| Crystal | Case | Theory | Remark | Result |
|---|---|---|---|---|
| Cl-covered Ge(001)-2×1 | reaction Ge2H6(g) + Cl* → GeH3* + GeH3Cl(g) (exchange with a surface group; the two bonds swap partners) at a surface Ge atom, cell cross-section 2.56 nm² parallel to the surface | RPBE//r²SCAN+rVV10 | not checked against measurements; a higher saddle may lie on the way; the saddle covers only a later part of the step | surface reaction barrier from the adsorbed reactant, E_act 2.62 eV; relative energy of the transition state (zero = separated reactants) 2.77 eV; effective energy barrier including the desorption step (largest climb from any state to any later state) 2.77 eV |
| cleavage of the Si–Si bond in the Si cluster model SiF₃-SiH(SiH₃)₂ by aqueous HF₂⁻ | 3 additional explicit water molecules, 1 M etchant, associative mechanism | ωB97M-V/C-PCM//B3LYP-D4 | this method missed its lab check; in ωB97M-V/SMD it lies below a neighboring minimum, so is no barrier from that side | ΔG‡(TS1) vs. separated reactants (Si–F formation + H transfer, 25 °C) 26.3 kJ mol⁻¹ |